Calculated properties

formula, system, method, remark, result
amorphous In-Ga oxide (In:Ga = 2:1), "O atom (bonded to 3 In and 1 Ga; to 2 In and 1 Ga without the defect; 2.74 Å from the defect) at an O vacancy with one H 2.6 Å away (charge -1; as H on metal; the missing O was bonded to 2 In and 1 Ga; the metals nearest to the vacant site are In at 1.4 Å, In at 1.9 Å, Ga at 2.2 Å, In at 3.4 Å and In at 3.4 Å)", r²SCAN, "such values missed their lab check; a learned potential made the glass; metals trap two of the electrons, and in HSE06 such forms are almost never as stable as charge +1; the sign means little, as η is near 1", ¹⁷O NMR quadrupolar coupling parameter C_Q 2.67 MHz; quadrupolar asymmetry parameter ηQ 0.95
a-GaZnO (Ga:Zn = 1:2), "O atom (bonded to 4 Zn; 2.82 Å from the defect) at an O vacancy holding two H (charge 0; as two H on metals; the missing O was bonded to 1 Ga and 3 Zn; nearest metals Ga at 1.7 Å, Zn at 2.2 Å, Zn at 2.4 Å, Zn at 2.5 Å and Zn at 3.3 Å)", LAK on r2SCAN geometries, such values missed their lab check; a learned potential made the glass; includes a lasting rearrangement of the glass, ¹⁷O NMR quadrupolar coupling parameter C_Q -1.88 MHz
a-InZnO (In:Zn = 1:2), "O atom (neighbours Zn at 1.97 Å (which has 4 O), Zn at 2.08 Å (5 O), In at 2.17 Å (6 O), Zn at 2.37 Å (4 O); 2.57 Å from the defect) at interstitial H (charge -1; as H on metal; nearest metals Zn at 1.6 Å, In at 1.8 Å, Zn at 2.3 Å, Zn at 3.3 Å and In at 3.4 Å)", r²SCAN, such values missed their lab check; a learned potential made the glass; usually not the lowest form at this charge, ¹⁷O NMR quadrupolar coupling parameter C_Q -3.00 MHz; quadrupolar asymmetry parameter ηQ 0.83
a-InGaO (In:Ga = 3:1), "O atom (bonded to 2 In and 2 Ga; 3.67 Å from the defect) at interstitial H (charge +1; as a hydroxyl; nearest metals Ga at 2.5 Å, In at 2.6 Å, In at 2.9 Å, In at 3.0 Å and In at 3.1 Å)", HSE06 on r2SCAN geometries, such values missed their lab check; a learned potential made the glass, ¹⁷O NMR quadrupolar coupling parameter C_Q -2.80 MHz
a-InGaO (In:Ga = 1:5), "O atom (bonded to 2 In and 1 Ga; 1.52 Å from the defect) at interstitial H (charge +1; as a hydroxyl; nearest metals Ga at 2.3 Å, Ga at 2.5 Å, In at 2.8 Å, Ga at 2.8 Å and In at 3.3 Å)", HSE06 on r2SCAN geometries, such values missed their lab check; a learned potential made the glass; includes a lasting rearrangement of the glass, ¹⁷O NMR quadrupolar coupling parameter C_Q -3.26 MHz
amorphous phase of In-Ga-Zn-O with 4:1:1 cation stoichiometry, "O atom (bonded to 3 In; to 3 In and 1 Zn without the defect; 2.77 Å from the defect) at two interstitial H from a split H2 (charge 0; as one H on metal and a hydroxyl; the metals nearest to either H are In at 1.8 Å, In at 2.6 Å, In at 2.6 Å, In at 2.6 Å and In at 2.7 Å)", LAK on r2SCAN geometries, such values missed their lab check; a learned potential made the glass, ¹⁷O NMR quadrupolar coupling parameter C_Q 4.61 MHz
a-GaZnO (Ga:Zn = 1:1), "O atom (bonded to 2 Ga and 1 Zn; 3.04 Å from the defect) at an O vacancy holding two H (charge +2; as one H on metal and a hydroxyl; the missing O was bonded to 2 Ga and 1 Zn; nearest metals Ga at 1.7 Å, Ga at 1.9 Å, Zn at 2.3 Å, Zn at 2.7 Å and Ga at 3.4 Å)", HSE06 on r2SCAN geometries, "such values missed their lab check; a learned potential made the glass; the sign means little, as η is near 1", ¹⁷O NMR quadrupolar coupling parameter C_Q -4.54 MHz
amorphous phase of In-Ga-Zn-O with 2:1:3 cation stoichiometry, "O atom (bonded to 2 In and 1 Zn at 1.97 to 2.10 Å), defect-free, quenched sample 3", r2SCAN with semicore states, such values missed their lab check; a learned potential made the glass, ¹⁷O NMR quadrupolar coupling parameter C_Q 4.30 MHz
amorphous Ga-Zn oxide (Ga:Zn = 2:1), "O atom (bonded to 2 Ga and 1 Zn; 3.76 Å from the defect) at interstitial H (charge -1; as a hydroxyl; nearest metals Zn at 2.4 Å, Ga at 2.4 Å, Ga at 2.4 Å, Zn at 2.5 Å and Ga at 2.6 Å)", LAK on r2SCAN geometries, such values missed their lab check; a learned potential made the glass; metals trap two of the electrons; includes a lasting rearrangement of the glass, ¹⁷O NMR quadrupolar coupling parameter C_Q 4.70 MHz
amorphous phase of In-Ga-Zn-O with 1:3:2 cation stoichiometry, "O atom (bonded to 1 In, 1 Ga and 1 Zn at 1.88 to 2.08 Å), defect-free, quenched sample 8", LAK on r2SCAN geometries, such values missed their lab check; a learned potential made the glass, ¹⁷O NMR quadrupolar coupling parameter C_Q 2.78 MHz
amorphous phase of In-Ga-Zn-O with 1:3:6 cation stoichiometry, "O atom (neighbours Zn at 1.98 Å (which has 4 O), Zn at 1.99 Å (4 O), Zn at 2.01 Å (4 O), In at 2.18 Å (3 O); 1.54 Å from the defect) at an O vacancy (charge 0; the missing O was bonded to 1 In, 1 Ga and 2 Zn; nearest metals In at 1.6 Å, Ga at 1.9 Å, Zn at 2.1 Å, Zn at 2.1 Å and Zn at 3.5 Å)", r²SCAN, "such values missed their lab check; a learned potential made the glass; the sign means little, as η is near 1", ¹⁷O NMR quadrupolar coupling parameter C_Q 1.85 MHz; quadrupolar asymmetry parameter ηQ 0.91
amorphous Ga₂O₃ (a-Ga₂O₃), "O atom (bonded to 3 Ga; 2.97 Å from the defect) at an O vacancy (charge 0; the missing O was bonded to 3 Ga; nearest metals Ga at 1.6 Å, Ga at 1.6 Å, Ga at 2.7 Å, Ga at 3.1 Å and Ga at 3.6 Å)", LAK on r2SCAN geometries, such values missed their lab check; a learned potential made the glass, ¹⁷O NMR quadrupolar coupling parameter C_Q 4.74 MHz
amorphous phase of In-Ga-Zn-O with 2:3:1 cation stoichiometry, "O atom (bonded to 3 In and 1 Zn; 2.67 Å from the defect) at an O vacancy (charge 0; the missing O was bonded to 2 In, 1 Ga and 1 Zn; nearest metals Zn at 1.6 Å, Ga at 1.7 Å, In at 2.4 Å, In at 2.6 Å and In at 3.5 Å)", LAK on r2SCAN geometries, such values missed their lab check; a learned potential made the glass, ¹⁷O NMR quadrupolar coupling parameter C_Q 2.82 MHz
amorphous phase of In-Ga-Zn-O with 1:4:1 cation stoichiometry, "O atom (bonded to 2 In and 2 Ga at 1.87 to 2.50 Å), defect-free, quenched sample 8", LAK on r2SCAN geometries, such values missed their lab check; a learned potential made the glass, ¹⁷O NMR quadrupolar coupling parameter C_Q 3.76 MHz
amorphous In-Ga-Zn oxide (In:Ga:Zn = 3:2:1), "O atom (bonded to 2 In and 1 Ga; 2.78 Å from the defect) at interstitial H (charge +1; as a hydroxyl; nearest metals Zn at 2.4 Å, In at 2.5 Å, Zn at 2.5 Å, Ga at 2.6 Å and Zn at 2.7 Å)", HSE06 on r2SCAN geometries, such values missed their lab check; a learned potential made the glass, ¹⁷O NMR quadrupolar coupling parameter C_Q 5.42 MHz
amorphous phase of In-Ga-Zn-O with 1:2:1 cation stoichiometry, "O atom (bonded to 2 In and 2 Ga; 3.89 Å from the defect) at interstitial H (charge +1; as a hydroxyl; nearest metals Zn at 2.3 Å, In at 2.4 Å, Ga at 2.6 Å, In at 2.6 Å and Ga at 2.8 Å)", LAK on r2SCAN geometries, "such values missed their lab check; a learned potential made the glass; the sign means little, as η is near 1", ¹⁷O NMR quadrupolar coupling parameter C_Q 1.64 MHz
amorphous phase of In-Ga-Zn-O with 2:1:2 cation stoichiometry, "O atom (bonded to 4 In; 3.94 Å from the defect) at interstitial H (charge -1; as a hydroxyl; nearest metals In at 2.6 Å, In at 2.6 Å, Zn at 2.8 Å, In at 2.9 Å and Zn at 3.1 Å)", r²SCAN, "such values missed their lab check; a learned potential made the glass; it may ionize in a larger cell; metals trap two of the electrons, and in HSE06 such forms are almost never as stable as charge +1", ¹⁷O NMR quadrupolar coupling parameter C_Q -2.45 MHz; quadrupolar asymmetry parameter ηQ 0.14
a-GaZnO (Ga:Zn = 1:5), "O atom (bonded to 4 Zn; 3.85 Å from the defect) at interstitial H (charge -1; as a hydroxyl; nearest metals Ga at 2.3 Å, Zn at 2.6 Å, Zn at 2.7 Å, Ga at 2.7 Å and Ga at 3.4 Å)", r²SCAN, "such values missed their lab check; a learned potential made the glass; metals trap two of the electrons, and in HSE06 such forms are almost never as stable as charge +1", ¹⁷O NMR quadrupolar coupling parameter C_Q -2.51 MHz; quadrupolar asymmetry parameter ηQ 0.85
a-InZnO (In:Zn = 2:1), "O atom (bonded to 3 In and 1 Zn; to 2 In and 1 Zn without the defect; 2.91 Å from the defect) at an O vacancy holding two H (charge 0; as two H on metals; the missing O was bonded to 4 In; nearest metals In at 1.7 Å, In at 2.4 Å, In at 2.4 Å, In at 2.8 Å and Zn at 3.7 Å)", LAK on r2SCAN geometries, such values missed their lab check; a learned potential made the glass; includes a lasting rearrangement of the glass, ¹⁷O NMR quadrupolar coupling parameter C_Q -2.09 MHz
amorphous In₂O₃ (a-In₂O₃), "O atom (of a hydroxyl; neighbours In at 2.17 Å (which has 5 O), In at 2.33 Å (6 O), In at 2.43 Å (5 O); H at 0.995 Å; 1.0 Å from the defect) at interstitial H (charge -1; as a hydroxyl; nearest metals In at 2.5 Å, In at 2.6 Å, In at 2.8 Å, In at 2.8 Å and In at 3.0 Å)", HSE06 on r2SCAN geometries, "such values missed their lab check; a learned potential made the glass; it may ionize in a larger cell; metals trap two of the electrons, and in HSE06 such forms are almost never as stable as charge +1; includes a lasting rearrangement of the glass", ¹⁷O NMR quadrupolar coupling parameter C_Q -3.71 MHz; quadrupolar asymmetry parameter ηQ 0.74
amorphous phase of In-Ga-Zn-O with 10:1:1 cation stoichiometry, "O atom (bonded to 3 In and 1 Ga; 3.11 Å from the defect) at interstitial H (charge -1; as a hydroxyl; nearest metals In at 2.5 Å, In at 2.7 Å, In at 2.8 Å, Ga at 2.8 Å and Ga at 2.9 Å)", r²SCAN, "such values missed their lab check; a learned potential made the glass; it may ionize in a larger cell; metals trap two of the electrons, and in HSE06 such forms are almost never as stable as charge +1", ¹⁷O NMR quadrupolar coupling parameter C_Q -1.98 MHz; quadrupolar asymmetry parameter ηQ 0.63
a-InZnO (In:Zn = 1:5), "O atom (bonded to 1 In and 3 Zn; 2.94 Å from the defect) at an O vacancy holding two H (charge 0; as two H on metals; the missing O was bonded to 4 Zn; nearest metals Zn at 1.7 Å, Zn at 2.0 Å, Zn at 2.1 Å, Zn at 2.6 Å and In at 3.1 Å)", r²SCAN, such values missed their lab check; a learned potential made the glass, ¹⁷O NMR quadrupolar coupling parameter C_Q -1.86 MHz; quadrupolar asymmetry parameter ηQ 0.29
amorphous phase of In-Ga-Zn-O with 2:1:1 cation stoichiometry, "O atom (bonded to 3 In and 1 Zn at 2.11 to 2.20 Å), defect-free, quenched sample 8", r2SCAN with semicore states, such values missed their lab check; a learned potential made the glass, ¹⁷O NMR quadrupolar coupling parameter C_Q -0.96 MHz
a-InZnO (In:Zn = 1:3), "O atom (bonded to 1 In and 3 Zn; 3.54 Å from the defect) at interstitial H (charge -1; as H on metal; nearest metals Zn at 1.6 Å, Zn at 1.7 Å, Zn at 2.8 Å, Zn at 3.1 Å and Zn at 3.2 Å)", r²SCAN, such values missed their lab check; a learned potential made the glass; usually not the lowest form at this charge; includes a lasting rearrangement of the glass, ¹⁷O NMR quadrupolar coupling parameter C_Q 2.58 MHz; quadrupolar asymmetry parameter ηQ 0.70